Si-site B complexed with H in the vicinity of the Si(001)–HfO2 interface, 3.1 Å into the Si from interface 1, the upper (001) face of Si against HfO2
functional: TASK
remark: one site in one model; shallow levels aren't counted; the passivant doesn't stay bonded at the defect; its depth differs with its charge
equilibrium charge state for any Fermi level position in the Si gap: 0.00 e